Computed values

With GGA-PBEsol, we obtain for AgAuMn2As2 (space group P-4m2) a formation enthalpy of 0.1 eV/atom.
With PET-MAD-S 1.6 (machine-learned potential), we obtain for W3Re (space group P2/m) a formation enthalpy of 0.0 eV/atom.
With r²SCAN, we obtain for Ga<sub>2</sub>AlInAs<sub>2</sub>P<sub>2</sub> (space group No. 6) (remark: doubtful: it includes the strain energy of another functional's geometry) a formation enthalpy of -0.5 eV/atom.
Calculations on HfSrSb<sub>2</sub>Se<sub>2</sub> (space group No. 99) with GGA-PBEsol yield a formation enthalpy of -0.9 eV/atom.
Calculations on wurtzite MgO (space group P63mc) with rSCAN yield a formation enthalpy of -2.9 eV/atom. In experiments on MgO (periclase, Fm-3m), the formation enthalpy is -143.84 kcal/mol.
Calculations on Zn2GeP2I2 (space group C2) with GGA-PBE yield a formation enthalpy of -0.2 eV/atom.
Calculations on InSb<sub>4</sub>AlN<sub>6</sub> (space group No. 156) with GGA-PBE (remark: doubtful: it includes the strain energy of another functional's geometry) yield a formation enthalpy of 0.4 eV/atom.
Calculations on VW<sub>3</sub>S<sub>8</sub> (space group No. 44) with LDA yield a formation enthalpy of -1.2 eV/atom.
Calculations on VGaS<sub>4</sub> (space group No. 65) with LDA (remark: doubtful: it includes the strain energy of another functional's geometry) yield a formation enthalpy of -0.7 eV/atom.
Calculations on ZnCdNi4O8 (space group F-43m) with GGA-PBE (remark: doubtful: it includes the strain energy of another functional's geometry) yield a formation enthalpy of -0.9 eV/atom.
Calculations on delta-Ni<sub>3</sub>Sb with GGA-PBE yield a formation enthalpy of -0.2 eV/atom. In experiments on it, the formation enthalpy is -75.3 kJ/mol (δ).
Calculations on NbHf<sub>5</sub>N<sub>6</sub> (space group No. 164) with GGA-PBE yield a formation enthalpy of -1.6 eV/atom.
With GGA-PBEsol, we obtain for InAgLi<sub>2</sub> (space group No. 216) a formation enthalpy of -0.3 eV/atom.
Calculations on MnW<sub>3</sub> (space group No. 166) with GGA-PBE yield a formation enthalpy of 0.1 eV/atom.
With LDA, we obtain for InAgO<sub>2</sub> (space group No. 156) a formation enthalpy of -0.9 eV/atom.
Calculations on PtCo<sub>4</sub>Fe<sub>5</sub> (space group No. 123) with LDA yield a formation enthalpy of 0.0 eV/atom.
With GGA-PBEsol, we obtain for rhombohedral TaAgO<sub>3</sub> (space group No. 161) a formation enthalpy of -2.0 eV/atom.
With PBE+D3(BJ), we obtain for Ga<sub>4</sub>TeSe<sub>2</sub>S (space group No. 156) a formation enthalpy of -0.5 eV/atom.
Calculations on ZnBe<sub>3</sub>Se<sub>4</sub> (space group No. 215) with GGA-PBE yield a formation enthalpy of -0.7 eV/atom.
With GGA-PBEsol, we obtain for Hf<sub>2</sub>SrCaO<sub>6</sub> (space group No. 123) a formation enthalpy of -3.4 eV/atom.
With revPBE, we obtain for Co2RuPtSi8 (space group Pmm2) (remark: doubtful: it includes the strain energy of another functional's geometry) a formation enthalpy of -0.4 eV/atom.
With GGA-PBE, we obtain for Sn<sub>2</sub>LaKO<sub>6</sub> (space group No. 123) (remark: doubtful: it includes the strain energy of another functional's geometry) a formation enthalpy of -1.9 eV/atom.
With MACE-MPA-0 (machine-learned potential), we obtain for GaAuTe<sub>2</sub> (space group No. 156) a formation enthalpy of -0.2 eV/atom.
With PBE+U, we obtain for V<sub>3</sub>NaS<sub>2</sub>O<sub>14</sub> (space group No. 155) a formation enthalpy of -2.1 eV/atom.